Computed values

| formula | symmetry | system | method | remark | highest zone-center phonon frequency [cm-1] |
|---|---|---|---|---|---|
| TiCu2Pt2 | I4/mmm | - | DFT-PBEsol | without LO-TO splitting | 280 |
| Cr-Cu-In compound CrCu4In | F-43m, no. 216 | - | DFT-PBEsol | without LO-TO splitting | 345 |
| Si2CSn | Fmm2, no. 42 | +1.5% biaxial strain in the (010) plane | DFT-PBEsol | without LO-TO splitting | 674 |
| thallium bismuth fluoride TlBiF4 | P4/mmm, no. 123 | - | DFT-r2SCAN | without LO-TO splitting | 373 |
| Mo-Cu compound MoCu | P4/mmm, no. 123 | - | DFT-r2SCAN | without LO-TO splitting | 251 |
| iron cobalt aluminum carbide FeCo2AlC | P4/mmm, no. 123 | +2% biaxial strain in the (100) plane | DFT-PBEsol | without LO-TO splitting | 740 |
| lanthanum scandium sulfide La3ScS | Pm-3m, no. 221 | - | DFT-PBEsol | without LO-TO splitting | 340 |
| magnesium cadmium tin sulfide Mg2CdSnS4 | R3m, no. 160 | on the lattice of Mg2CdZnS4 | PET-MAD-S 1.6 (machine-learned potential) | without LO-TO splitting | 386 |
| Nb-Mo compound Nb3Mo | Fm-3m, no. 225 | - | DFT (LDA) | without LO-TO splitting | 248 |
| TlNaS | P4/nmm | - | DFT-PBEsol | without LO-TO splitting | 213 |
| PNO2F6 | C2/m, no. 12 | at 2 GPa | SevenNet-l3i5+D3(BJ) (machine-learned potential) | without LO-TO splitting | 2421 |
| sodium platinum iodide Na2PtI6 | R-3, no. 148 | -3% uniaxial strain along [11-20] | rVV10 | without LO-TO splitting | 165 |
| Mo3Rh5 | Amm2 | - | DFT-PBEsol | without LO-TO splitting | 246 |
| calcium tantalum oxide CaTa2O6 | P4/mmm, no. 123 | on the lattice of SrTa2O6 | GAM | without LO-TO splitting | 821 |
| BaPd2Sb | R-3m | - | PET-OMAD-S (machine-learned potential) | without LO-TO splitting | 182 |
| Ru | - | -1.5% uniaxial strain along [11-20] | GFN1-xTB (tight binding) | without LO-TO splitting | 197 |
| HfPt6Si4 | P-6m2 | - | DFT-r2SCAN | without LO-TO splitting | 455 |
| zinc cadmium tin oxide ZnCdSn2O6 | R3, no. 146 | - | DFT-r2SCAN | without LO-TO splitting | 707 |
| Cd5SSe3Te | R3m, no. 160 | +2.4% uniaxial strain along [11-20], other dimensions held | DFT-PBEsol | without LO-TO splitting | 266 |
| lanthanum aluminum bromide LaAlBr6 | Fm-3m, no. 225 | - | DFT-HSE06 | without LO-TO splitting | 259 |
| indium aluminum antimonide In2Al5Sb7 | R3m, no. 160 | - | DFT-PBEsol | without LO-TO splitting | 322 |
| GaAl5N6 | P3m1 | -3% uniaxial strain along [0001] | DFT-PBEsol | without LO-TO splitting | 877 |
| calcium zirconium tin oxide CaZrSn2O7 | C2, no. 5 | on the lattice of CaZrTi2O7 | DFT-PBEsol | without LO-TO splitting | 865 |
| cadmium lanthanum oxide CdLa3O | Pm-3m, no. 221 | +2% uniaxial strain along [110], other dimensions held | PET-MAD-S 1.6 (machine-learned potential) | without LO-TO splitting | 314 |
| TaMo2Pt | Ama2 | - | PET-MAD-S 1.6 (machine-learned potential) | without LO-TO splitting | 247 |
| CsAu2Cl2I | P21/m | - | MACE-MPA-0 (machine-learned potential) | without LO-TO splitting | 194 |
| Cd2HgSeTe2 | Cm | +3.38% shear strain between [001] and [010] | Stillinger-Weber (force field) | without LO-TO splitting | 233 |
| zirconium tungsten cobalt silicide ZrWCoSi2 | I-4m2, no. 119 | +3% biaxial strain in the (110) plane, other dimensions held | DFT-r2SCAN | without LO-TO splitting | 439 |
| Si3CSn2 | Imm2, no. 44 | +1.5% biaxial strain in the (100) plane, other dimensions held | DFT-PBEsol | without LO-TO splitting | 491 |
| Zn4SSe2Te | P-4m2 | - | DFT-PBEsol | without LO-TO splitting | 284 |
| AlB2P2Sb | P3m1 | on the lattice of GaB2P2Sb | DFT-HSE06 | without LO-TO splitting | 731 |
| Sr2AsI | R-3m, no. 166 | - | DFT-PBEsol | without LO-TO splitting | 152 |